1. monoclinic HfO₂, pair made of a C-for-O substitution and a Ba-for-Hf substitution, q = +2, 3-fold coordinated O site, host O–Hf bond lengths 2.04–2.14 Å: DFT (r2SCAN) (remark: such values missed their lab check) O 1s EB(defective) − EB(pristine) in the initial-state picture for an atom 4.2 Å from the defect centre -0.20 eV, O 1s EB(defective) − EB(pristine) in the initial-state picture for an atom 4.5 Å from the defect centre 0.82 eV, O 1s EB(defective) − EB(pristine) in the initial-state picture for an atom 4.6 Å from the defect centre 0.72 eV, O 1s EB(defective) − EB(pristine) in the initial-state picture for an atom 5.3 Å from the defect centre 0.74 eV